Calculated properties

crystal  space group  system  theory  substitution energy [eV]
TiCrB4  No. 191  titanium-site magnesium (Mg(Ti)), 1 out of 4  PBEsol  3.19
HfSiC2  No. 8  hafnium-site niobium (Nb(Hf)) (site 1 of 2), biaxially strained by -1.5% in the ordered crystal's own (11-20) plane, 1 out of 8  MACE-MPA-0 (machine-learned potential)  0.21
AgAl3  No. 65  aluminum-site gallium (Ga(Al)) (next to 4 Ag and 8 Al), 1 out of 24  PBEsol  0.06
WMoSi4  Imma  Ge substituting for Si (next to 3 Mo, 5 Si and 2 W), 1 in 24  PBEsol  0.70